Simulation summary

r2SCAN predicts that the P_Si–H_i pair in ZrSiO4 (I41/amd, no. 141) (charge -2, C1 symmetry, atom: the defect's H, with 1 P as neighbours) (remark: the structure may be metastable in r2SCAN) has a largest eigenvalue of the on-site force-constant matrix (all other atoms held fixed) of 23.5 eV/Å², an on-site IFC (intermediate axis, other atoms fixed) of 8.19 eV/Å², a minimum principal value of the onsite force-constant tensor Φii (all other atoms clamped) of 1.63 eV/Å² and a ΔZPE (H − D, harmonic approximation) of 83 meV.
HSE06 on r²SCAN geometries gives a Zn atom (neighbours O at 1.94, 1.94, 1.96 and 2.06 Å; nearest metal Ga at 2.91 Å; 4.58 Å from the defect) at an O vacancy holding one H (charge 0; as H on metal; the missing O was bonded to 1 Ga and 3 Zn; nearest metals Zn at 1.9 Å, Zn at 2.1 Å, Ga at 2.1 Å, Zn at 3.0 Å and Ga at 3.3 Å) in amorphous Ga-Zn oxide (Ga:Zn = 1:1) (remark: not checked against measurements; a learned potential made the glass; the structure isn't a minimum in HSE06; it may ionize in a larger cell; the isotropic part lacks core polarization; this form is never the stable one in HSE06) a ⁶⁷Zn isotropic hf coupling of 34.5 MHz, a smallest-magnitude principal value of the ⁶⁷Zn hyperfine tensor of 34.0 MHz, a ⁶⁷Zn hyperfine coupling Ayy (intermediate-magnitude principal value) of 34.5 MHz and a largest-magnitude ⁶⁷Zn A-tensor principal component of 34.9 MHz.
r²SCAN+rVV10 predicts that the etch step (*Si)3Si(OH) + H2O(g) + H2O(g) → (*Si)2Si(OH)2 + *SiH + H2O(g) (H2O breaking the Si-Si back bond, with a second H2O as the proton's relay) on OH/Si(111) at 1 ML coverage (one OH on every topmost Si) (cell area 1.15 nm²) (remark: the saddle covers only a later part of the step) has a lower bound on the imaginary frequency of the transition state of 1226 cm-1.
optB88-vdW//rev-vdW-DF2 predicts that the reaction Mo((CH3)3CN)2(N(CH3)2)2* → Mo((CH3)3CN)(N(CH3)2)2* + (CH3)3CN* on Mo(110) precovered with 2.3 (CH3)3CN per nm² (supercell area of 1.75 nm²) (remark: the same calculation in rev-vdW-DF2 missed its lab check on clean surfaces' barriers) has a reaction barrier measured from the adsorbed reactant of 1.02 eV.
HSE06//r²SCAN+rVV10 predicts that the removal of one surface atom as SnBr4(g) on initially bare rutile SnO2(110), after replacing 7.0 O per nm² by 2 Br each (1.29 nm² cell) (remark: not checked against measurements; a rebuilt layer, which a real surface needn't reach; an upper bound; sensitive to the slab's thickness) has an E_rem, lowest value among the sites found, any ligands sourced from the surface of 0.79 eV.
HSE06 gives the Mg_B–Si_B pair in BN (F-43m, no. 216) (charge +1, spin 1/2, about Cs symmetry, nucleus: B with 4 N at 1.53 to 1.56 Å, 1.53 Å from the atom with the most spin, mean of 2 alike) (remark: in a test radical the isotropic part was over 25% off the all-electron value) an isotropic ¹¹B hyperfine coupling constant of -19.2 MHz and a dipolar hyperfine coupling T of ¹¹B (A∥ = a_iso + 2T) of 1.70 MHz.
HSE06 on r²SCAN+rVV10 geometries gives a vacuum-separated Hf0.5Zr0.5O2 (011) slab containing 8 cation planes and constructed from the non-centrosymmetric orthorhombic structure (space group Pca2_1) (unpassivated surfaces, -3% equibiaxial strain, polar direction c, Hf and Zr ordered in alternate layers) (remark: not checked against measurements; includes the effect of the field from its faces' net charge; it may have no barrier to the lower form; only metastable) a surface excess energy per unit area, averaged over both sides and referenced to the equally strained crystal of 1.949 J/m2 and a total energy referenced to the zero-strain bulk monoclinic phase (space group P21/c) of 677.7 meV per cation.
PBEsol predicts that an α-In2Se3-type monolayer of Ga2SeTe2 (Se-Ga-Te-Ga-Te from the bottom) (relaxed from a polar start, fourfold metal below and sixfold above) (remark: not checked against measurements; rough, as the gap is nearly or fully closed; another form is lower than the polar one) has a valence-band maximum (VBM) vs. vacuum above the slab of -4.794 eV and a vacuum-aligned CBM (top-side vacuum reference) of -4.954 eV.
CCSD(T)//ωB97X-D3(BJ) gives the gas-phase protolysis ScCl3 + CH3C(O)OH → Sc(CH3C(O)O)Cl2 + HCl (remark: the same calculation in ωB97M-V missed its lab check on transition metals' reaction enthalpies) an enthalpy of reaction at 298 K of -78.5 kJ mol⁻¹.
r²SCAN+rVV10//rev-vdW-DF2 gives SiH3CH3 on Si-terminated NiSi2(111) with 5.2 preadsorbed CH2CHCH2 per nm² (supercell area of 1.15 nm²) (remark: the same calculation in rev-vdW-DF2 missed its lab check on clean surfaces; the surface itself rearranges; the layer has a lower arrangement that the search missed; the search may have missed a lower arrangement of the layer) a ΔE_ads (negative for stable adsorption) of -0.29 eV and a change in adsorption energy relative to the clean surface (positive = weaker binding) of -0.02 eV.
HSE06 predicts that the Si_Hf–Vac_O pair in o-HfO2 (Pca21, no. 29) (charge -1, spin 1/2, on the O site with 3 Hf at a mean 2.10 Å, about C1 symmetry, nucleus: O with 1 Si at 1.75 Å and 2 Hf at 2.08 to 2.24 Å, 1.75 Å from the atom with the most spin) (remark: the electron may be partly the host's own) has a ¹⁷O A_iso of -16.5 MHz, a uniaxial hyperfine constant b of the oxygen-17 nucleus (A∥ = a + 2b) of -5.57 MHz, a spin-up minus spin-down electron count in the atom's Voronoi cell of 0.037 electrons, a PAW-sphere s spin population of the atom of 0.002 electrons and a p-orbital spin population in the atom's PAW sphere of 0.020 electrons.
HSE06 gives a Ge dangling bond (backed by three O) with Sb in place of the Ge near the interface of GeO2 on Ge(001) (3.6 Å into the amorphous GeO2 from interface 2) (remark: one site in one model; a nearby site is lower; a lower state of another sort isn't counted; not checked against measurements) a passivation reaction energy (negative if exothermic) exchanging atoms with rhombohedral Sb and Ge (Fermi level at mid-gap of Ge) of -0.57 eV.
PBEsol gives Ir72Ta18N10 (amorphous) (from a melt-quench simulation) (remark: a learned potential made the glass) a typical distance from each N atom to its closest N neighbor of 2.82 angstrom, a typical distance from N to its nearest Ta neighbor of 2.03 angstrom, a typical distance from N to its nearest Ir neighbor of 2.04 angstrom, a typical distance from each Ta atom to its closest Ta neighbor of 3.22 angstrom, a typical distance from Ta to its nearest Ir neighbor of 2.63 angstrom and a typical distance from each Ir atom to its closest Ir neighbor of 2.57 angstrom.
harmonic transition-state theory on rev-vdW-DF2 predicts that *Co(CO)3(NO) → *Co(CO)3 + *NO on CoAl(110) (Al/Co-terminated, Co precoverage 17.6 nm⁻²) (supercell area of 0.91 nm²) (remark: this method missed its lab check on clean surfaces' barriers; no saddle was found on the path; may be too fast, as any rise to the separated fragments isn't counted) has a log10 of the reactive sticking coefficient at 300 °C of 0.0.
r²SCAN molecular dynamics predicts that one impact of a neutral 25 eV He atom on rearranged NH2/NH-functionalized a-Si3N4 surface (normally incident, aimed 1.12 Å from N at depth 4.2 Å and 0.41 Å from Si at depth 5.2 Å, substrate temperature 0 K, depths relative to the highest substrate atom, negative above it) (remark: the pseudopotentials make the closest collision's repulsion too low; one trajectory, not a mean; a learned potential made the glass) has a slab kinetic energy at 11.7 fs of 0.02 eV, a slab kinetic energy at 13.7 fs of 0.27 eV, a slab kinetic energy at 17 fs of 2.04 eV, a slab kinetic energy at 21.9 fs of 4.66 eV, a slab kinetic energy at 31.2 fs of 3.64 eV and a slab kinetic energy at 44 fs of 5.09 eV.
r²SCAN+rVV10//rev-vdW-DF2 predicts that the reaction Co(Me-amd)2* → Co(Me-amd)* + Me-amd* on Co/Si-terminated CoSi2(110) (Me-amd: N,N'-dimethylacetamidinate) (remark: the same calculation in rev-vdW-DF2 missed its lab check; may be bound too weakly, as this method favours another spin; DFT didn't follow the whole path) has a reaction barrier measured from the adsorbed reactant of 0.63 eV and an ETS − E(gas-phase reactant) of -3.14 eV.
DD-PBE0 on HSE06 geometries gives the Zr_Si–F_i pair in α-quartz SiO2 (P3221, no. 154) (charge 0, spin 1/2, about C1 symmetry, nucleus: Si with 4 O at 1.61 to 1.63 Å, 3.53 Å from the atom with the most spin) (remark: the isotropic part lacks core polarization) a ²⁹Si isotropic hyperfine coupling constant of -0.07 MHz and an anisotropic part b of the silicon-29 hyperfine interaction (where A∥ = a + 2b) of -0.36 MHz.
DD-PBE0 on HSE06 geometries gives the N_O–N_O pair in C-type Y2O3 (charge +2, spin 1, about C2 symmetry, nucleus: Y with 5 O at 2.17 to 2.28 Å and 1 N at 2.56 Å, 2.56 Å from the atom with the most spin, mean of 4 alike) a spin-up minus spin-down electron count in the atom's Voronoi cell of 0.026 electrons.
HSE06 gives Zr_i in monoclinic ZrO2 (P21/c, no. 14) (overall spin moment 0 μB when the defect charge is +4, 1 μB when it is +3) (remark: an unsure charge correction; the host also self-traps holes; such energies were too low in their lab check) an Eem^vert (h⁺ capture, initial q = +3) of 2.13 eV and a vertical optical ionization energy, hole to the valence band, initial charge state +4 of 3.80 eV.
rev-vdW-DF2 gives the elementary step CH3OH* → CH2OH* + H* at the Si/Ti-terminated (0001) surface of Ti5Si3 (remark: not checked against measurements; the program warned about an electronic state) a reaction energy with each species adsorbed separately of -1.76 eV.
r2SCAN predicts that Re on In's site in InAl7N8 (Cm) (an ordered alloy) has a Re–N nearest-neighbour bond length for charge +4 of 1.83 angstrom, an off-center displacement of Re (charge state +4) of 0.05 angstrom, a Re–N nearest-neighbour bond length for charge +3 of 1.87 angstrom, an off-center displacement of Re (charge state +3) of 0.06 angstrom, a Re–N nearest-neighbour bond length for charge +2 of 1.92 angstrom and an off-center displacement of Re (charge state +2) of 0.07 angstrom.
rev-vdW-DF2 gives an ordered monolayer of the phosphonic acid C10H6F17O3P (R-PO(OH)2 → RPO3H* + ½ H2, R = 1H,1H,2H,2H-perfluorodecyl) on (110) face of bare tantalum (3.26 molecules/nm², 1 per cell) a ⟨N_bonds⟩ (molecule–surface) of 4 per molecule.
r2SCAN predicts that one impact of a neutral 50 eV Ar atom on bare Al(100) slab (incidence: normal, aim offset: 0.1 Å from the highest Al, impact parameters: 0.10 Å (Al, top) and 1.90 Å (Al, 2.1 Å below top), slab: 0 K, frame: max. force on projectile) (remark: not checked against measurements; one trajectory, not a mean) has a potential energy referenced to the undisturbed surface and a distant projectile of 20.99 eV.
HSE06 on r²SCAN geometries predicts that Al-site-doped AlP (F-43m) with 7.6×10²⁰ Ge atoms per cm³ (3.12% of that sublattice) (neutral dopants in a periodic supercell, undoped r2SCAN lattice parameters, without SOC) (remark: not checked against measurements; its carriers are neither clearly free nor bound) has a change in VBM energy due to doping, with the host atom cores as reference of -0.017 eV, a valence-band-edge spectral weight after doping of 100 %, a VBM weight on Ge of 0.6 %, a valence band edge spin splitting (minority minus majority) of 0.011 eV, a ΔEC on doping (host-core aligned) of -0.029 eV and a conduction-band-edge spectral weight after doping of 99 %.